DFT results

With DFT-PBEsol, we obtain for TaSi3C4 (space group R3m) a wavenumber of the lowest-lying optical phonon at the Brillouin zone centre (negative if imaginary) of 42.48 cm⁻¹.